DFT results

| Formula | Symmetry | Case | Theory | Remark | Result |
|---|---|---|---|---|---|
| amorphous In-Ga-Zn oxide (In:Ga:Zn = 3:1:2) | - | O atom (bonded to 2 In and 2 Zn at 1.94 to 2.17 Å), defect-free, quenched sample 2 | r2SCAN with semicore states | such values missed their lab check; a learned potential made the glass | quadrupole coupling C_Q of ¹⁷O 4.01 MHz |
| gaseous GeCl2Br⁻ | - | singlet, anion of: bromodichlorogermyl radical | ωB97X-D3(BJ) | - | Hirshfeld charge on the Ge atom 0.06 e; Hirshfeld charge on each Cl atom -0.35 e; Hirshfeld charge on the Br atom -0.36 e |
| bare Co(0001) surface | - | reaction Mo(C6H6)2 → Mo(C6H6)* + C6H6*, surface cell area 0.84 nm² | optB88-vdW//r2SCAN+rVV10 | not checked against measurements; a structure isn't fully relaxed | reaction energy (from the separated reactants to the adsorbed products, with the surface annealed) -2.55 eV |
| pair of neutral N and Cu atoms in vacuum | - | ΔE = E$_{pair}$ − ΣE_atom, lowest electronic state identified | scalar-relativistic CCSD(T) | not checked against measurements | interaction energy (0.125 Å apart) 9781.1 eV; interaction energy (0.15 Å apart) 7065.5 eV; interaction energy (0.2 Å apart) 3998.4 eV; interaction energy (0.25 Å apart) 2470.3 eV; interaction energy (0.3 Å apart) 1641.0 eV; interaction energy (0.35 Å apart) 1146.7 eV |
| bond scission of adsorbed CH$_4$ that gives CH$_3$* and H* on molybdenum (111) | - | - | r2SCAN+rVV10//rev-vdW-DF2 | not checked against measurements | reaction energy (each species adsorbed separately) -0.49 eV |
| ZrO$_2$:In (Pca2₁, 6.25% cation-site substitution, 1.56% of O sites vacant for charge balance) | - | film orientation (001), biaxial strain -2%, alloy model: one Zr$_{30}$In$_2$O$_{63}$ SQS, domain state: single, tensor axes: 1 = long axis, 3 = P direction from the fluorite reference | DFT (PBEsol) | not checked against measurements | piezoelectric constant e31 -0.64 C/m²; piezoelectric constant e32 -1.61 C/m²; piezoelectric constant e15 0.03 C/m²; piezoelectric constant e24 0.86 C/m² |
| gaseous gallium triiodide (GaI3) | - | I atom (bonded to Ga; one of 3 alike), molecule in isolation | HSE06 ΔSCF on r2SCAN+rVV10 geometries | its lab check passed, but lacked some of these elements | core-level I 3d5/2 binding energy (from the vacuum level, calibrated to one measured line) 626.51 eV; core-level I 3d5/2 binding-energy shift (relative to I bonded to H in gaseous HI) -1.05 eV |
| the L12 Al3Sc(111) / CsCl-type IrAl(110) junction | - | listed from the bottom up, matched at 5:12 surface cells, strained by up to 1.8%, each crystal's close-packed rows turned from the last one's by 19° | DFT (PBEsol) | the same calculation in r2SCAN missed its lab check; an idealized interface; a layer is distorted or partly rebuilt | work of adhesion (between the lower Al3Sc and the upper IrAl) 2.78 J/m² |
| amorphous InGaZnO_x (In/Ga/Zn molar ratio 5/1/6) | - | In atom (bonded to 5 O; 2.68 Å from the defect) at interstitial H (charge +1; as a hydroxyl; nearest metals Zn at 2.5 Å, Zn at 2.6 Å, In at 2.7 Å, In at 3.0 Å and Zn at 3.3 Å) | HSE06 on r2SCAN geometries | such values missed their lab check, which had only other elements; a learned potential made the glass | quadrupole coupling C_Q of ¹¹⁵In 330 MHz |
| alpha-quartz silica | P3$_2$21 | vacancy–As defect pair ($\mathrm{V_{O}}$–$\mathrm{As_{Si}}$), charge 0, spin 1/2, about C1 symmetry, nucleus: O with 1 Si at 1.60 Å and 1 As at 1.78 Å, 4.56 Å from the atom with the most spin | r2SCAN on HSE06 geometries | - | quadrupole coupling eQVzz/h of ¹⁷O -6.46 MHz; net spin on the atom (in its Voronoi cell) 0.078 electrons |
| electron-attachment-induced CO loss from gas-phase FeI(CO)$_3$ giving FeI(CO)$_2$⁻ | - | - | r2SCAN-D4//ωB97X-D3(BJ) | not checked against measurements; the double hybrid and the other functionals disagree; a ground state's spin is unsure | thermochemical threshold energy at 0 K -1.21 eV |
| the aqueous cleavage of the Si-O bond of SiF3-OPO(OH)2 (a cluster model of phosphosilicate glass) by HF2⁻ | - | 3 further explicit waters, etchant at 1 mol/L, associative path | B3LYP-D4/C-PCM | this method missed its lab check | Gibbs energy rise at 25 °C (between the two points that set ωB97M-V's barrier) 23.7 kJ/mol |
| rutile-structured TiO$_2$ with 1 barium substituted for titanium and 1 missing oxygen atom per 8 formula units | - | space group Cm, lowest-energy configuration sampled, fully relaxed at zero pressure, a ≤ b in the parent rutile frame | r2SCAN+rVV10 | not checked against measurements; the rutile cell is partly reconstructed | lattice constant a 5.034 Å; lattice constant b 5.034 Å; lattice constant c 2.991 Å; volume per formula unit 37.00 Å³; largest deviation of a cell angle from 90° 12.3 degrees |
| H_i near the a-SiO$_2$/a-InGaZnO$_4$ interface | - | 3.5 Å from interface 1 in a-InGaZnO$_4$, bonded to 1 O for q = +1 and to 1 Ga for q = -1 | hybrid DFT (HSE06) | one site in one model; one charge is only metastable; its depth differs with its charge; this method missed its lab check | transition level above valence band of amorphous InGaZnO4 (+1/-1) 3.68 eV; transition level below conduction band of amorphous InGaZnO4 (+1/-1) -1.06 eV; transition level above valence band of amorphous SiO2 (+1/-1) 4.05 eV; transition level below conduction band of amorphous SiO2 (+1/-1) 3.42 eV |
| CoSi$_2$(111) (bare, Si-Co-Si termination) | - | surface Si atom (bonded to 3 Co and 3 Si, and to O of the adsorbate; level with the adsorbate-free surface's top heavy atom) beside intact adsorbed Si(OEt)4, coverage 0.91 × 10¹⁴ cm⁻² | RPBE ΔSCF on r2SCAN+rVV10 geometries | its lab check passed, but had no case like this | core-level Si 2p3/2 binding energy (from the Fermi level, calibrated to one measured line) 99.83 eV; core-level Si 2p3/2 binding-energy shift (relative to the substrate's own line) 0.34 eV |
| Rh(PF$_3$)$_2$ on Si-terminated MnP-type RhSi(011), axes b < a < c | - | - | r2SCAN+rVV10//rev-vdW-DF2 | the same calculation in rev-vdW-DF2 missed its lab check | formation energy (against Rh(s), HF(g), PH3(g) and H2(g)) -6.40 eV |
| amorphous InGaZnO_x (In/Ga/Zn molar ratio 5/1/3) | - | In atom (neighbours O at 2.07, 2.08, 2.12 and 2.15 Å; nearest metal Zn at 3.04 Å; 2.39 Å from the defect) at an O vacancy (charge +2; the missing O was bonded to 2 In and 1 Zn; nearest metals Zn at 2.0 Å, In at 2.4 Å, In at 2.5 Å, In at 3.4 Å and In at 3.5 Å) | HSE06 ΔSCF on r2SCAN geometries | not checked against measurements; a learned potential made the glass; without the cell's charged background, about 0.2 eV higher per unit of positive charge | core-level In 3d binding-energy shift (relative to its element's mean in the defect-free film) 0.84 eV |
| the aqueous cleavage of the Si-O bond of Si(CH3)3-OSi(OH)3 (a cluster model of a silylated oxide or low-k film) by NH3 | - | 3 further explicit waters, etchant at 1 mol/L, direct path with no adduct | ωB97M-V/SMD//B3LYP-D4 | this method missed its lab check | electronic energy of the reactant complex relative to the separated reactants -53.0 kJ/mol; electronic energy of the transition state relative to the separated reactants (Si-N forms and Si-O breaks) 37.5 kJ/mol; electronic energy of the product complex relative to the separated reactants 17.4 kJ/mol |
| the gas-phase reaction Ni(Me-amd)2 → Ni(Me-amd)(CH3) + CH3NCNCH3 | - | Me-amd: N,N'-dimethylacetamidinate | RPBE//PBE0-D3(BJ) | the same calculation in ωB97M-V missed its lab check on main-group barriers; the saddle lies below the separated products; a bond opens before this saddle, over an unknown barrier; the products need a change of spin | activation enthalpy at 298 K (one step) 183.5 kJ/mol |
| TiN(001)/m-ZrO$_2$(010)/TiN(001) stack with 5.5 extra O atoms per nm² | - | O atom (bonded to 1 H at 0.97 Å, 1 Ti at 2.06 Å and 1 Zr at 2.12 Å; bonded to the added H; 1.9 Å into the monoclinic ZrO2(010) from the electrode's outer plane) at interstitial H (2.0 Å into the monoclinic ZrO2(010) from the electrode's outer plane) in a stack | LAK ΔSCF on r2SCAN geometries | atoms' shifts narrowly missed their lab check; one small model of the interface; the oxide's binding energies are probably too high | core-level O 1s binding energy (from the Fermi level, calibrated to one measured line) 531.87 eV |
| rutile germanium dioxide | P4$_2$/mnm | Ga atom occupying a Ge lattice site ($\mathrm{Ga_{Ge}}$), most stable geometry for each charge state | hybrid DFT (HSE06) | not checked against measurements | relaxation volume (charge 0) 4.1 Å³ |
| AlCl3 on clean AlN(10-10) | - | coverage 1.08 × 10¹⁴ cm⁻², molecular state | r2SCAN+rVV10 | at best metastable, as a reacted form is lower in r2SCAN+rVV10 | deformation energy of the surface 1.72 eV; deformation energy of the adsorbate 2.87 eV; interaction energy of the deformed adsorbate and surface -8.87 eV; nonlocal dispersion term of the adsorption energy -0.46 eV; zero-point energy change on adsorption 0.03 eV; highest harmonic wavenumber of the adsorbate 565 cm-1 |
| amorphous In-Ga-Zn oxide (In:Ga:Zn = 4:1:1) | - | O atom (neighbours Zn at 1.97 Å (which has 4 O), Zn at 2.06 Å (4 O), In at 2.13 Å (6 O), In at 2.14 Å (6 O)), defect-free, quenched sample 3, 1 eV broadening, energy scale calibrated to ZnO's measured peak | r2SCAN with a full core hole | such values missed their lab check; a learned potential made the glass | onset of the O K-edge absorption (where the cross-section reaches 0.25 Mb) 531.81 eV; centroid of the O K-edge absorption (over 528 to 548 eV) 538.59 eV; peak energy of the O K-edge absorption (1st of 4 peaks) 533.8 eV; peak energy of the O K-edge absorption (2nd of 4 peaks) 536.9 eV; peak energy of the O K-edge absorption (3rd of 4 peaks) 539.2 eV; peak energy of the O K-edge absorption (4th of 4 peaks) 546.2 eV |
| the gas-phase dissociative ionization e⁻ + Cu(C2H4) → Cu⁺ + C2H4 + 2 e⁻ | - | - | PBE0-D3(BJ)//ωB97X-D3(BJ) | not checked against measurements | thermochemical threshold energy at 0 K 8.23 eV |
| gaseous ZnCl2(SMe2) | - | name: dichloro(dimethyl sulfide)zinc | binary-encounter-Bethe (BEB) theory on Hartree-Fock orbitals with an ωB97M-V threshold | not checked against measurements | total electron-impact ionization cross section at 10 eV 0.00541 Å²; total electron-impact ionization cross section at 12 eV 0.400 Å²; total electron-impact ionization cross section at 15 eV 2.45 Å²; total electron-impact ionization cross section at 20 eV 6.34 Å²; total electron-impact ionization cross section at 30 eV 11.9 Å²; total electron-impact ionization cross section at 50 eV 16.6 Å² |
| near-interface N vacancy in Al$_2$O$_3$/Al$_{0.25}$Ga$_{0.75}$N(0001) | - | 1.5 Å into the Al0.25Ga0.75N from interface 1, the Ga face, (0001), of Al0.25Ga0.75N against Al2O3, at a site bonded to 1 Al + 3 Ga, Fermi level at the VBM of Al0.25Ga0.75N, against N2 molecules | hybrid DFT (HSE06) | one site in one model; not checked against measurements | formation energy (charge 0) 4.47 eV; formation energy (charge -1) 7.80 eV; formation energy (charge -2) 12.09 eV; formation energy (charge -3) 16.38 eV |
| the gas-phase reaction Ru(EtCp)(dmpd) + H2 → Ru(EtCp)H + Hdmpd | - | dmpd: 2,4-dimethylpentadienyl | ωB97M(2)//PBE0-D3(BJ) | not checked against measurements | reaction enthalpy at 298 K 310.0 kJ/mol |
| O_i in a-In-Ga-Zn-O (In:Ga:Zn = 1:3:2) | - | site hosting a peroxo group at net defect charge 0, with Ga–O (1.87 Å) and Zn–O (2.07 Å) bonds to one atom and two In–O bonds (2.19, 2.25 Å) to the other | DD-PBE0 | a learned potential made the glass; not checked against measurements, and a related check on crystals missed; a single hole may be bound too weakly; one site in one model | transition level below conduction band (0/-1) 1.13 eV; transition level below conduction band (-1/-2) 2.31 eV; transition level above valence band (0/-1) 2.77 eV; transition level above valence band (-1/-2) 1.59 eV |
| the gas-phase dissociation GaMe2Br → GaMeBr + CH3 | - | - | r2SCAN-D4//ωB97X-D3(BJ) | not checked against measurements | bond dissociation energy at 0 K 2.91 eV |
| rhombohedral indium gallium zinc oxide (ZnInGaO$_4$) | R3m | H at an interstitial site ($\mathrm{H_{i}}$), ordered structure, +1 charge state, defect concentration 1×10²⁰ cm⁻³, electron-phonon scattering neglected | PBEsol (partly with r2SCAN force constants) + T-matrix and Boltzmann transport | the same calculation in r2SCAN missed its lab check on dopants that give free carriers; the defect's scattering is probably a little low; the real, disordered material conducts heat much less well; rough, as an atom is too loosely held to be harmonic | lattice thermal conductivity at 300 K (perpendicular to c) 18.3 W/(m K); lattice thermal conductivity at 300 K (along c) 13.8 W/(m K) |
| cubic rhodium aluminide (RhAl) | Pm$\bar{3}$m | Rh self-interstitial ($\mathrm{Rh_{i}}$), Rh-Rh dumbbell on the Rh site, approximately along ⟨101⟩ | RPBE + dilute-defect thermodynamics with r2SCAN vibrations | not checked against measurements | log10 of the equilibrium concentration per lattice site at 400 °C (stoichiometric crystal) -44.0; log10 of the equilibrium concentration per lattice site at 400 °C (0.2 at.% excess Al) -48.7; log10 of the equilibrium concentration per lattice site at 400 °C (0.2 at.% excess Rh) -39.3 |
| polar orthorhombic (Pca21) Hf0.5Zr0.5O2 with Ca on 3.12% of the cation sites and compensating vacancies on 1.56% of the O sites | - | (111) film at -2% biaxial strain, one quasi-random Zr16Hf15CaO63 cell, uniform polarization reversal with the polar and spacer layers swapping roles | DFT (PBEsol) | not checked against measurements | switching barrier 43.8 meV per formula unit; energy of the reversed state relative to the start, with the dopants left in place 26.5 meV per formula unit; spontaneous polarization (half the charge switched along c) 51.9 μC/cm² |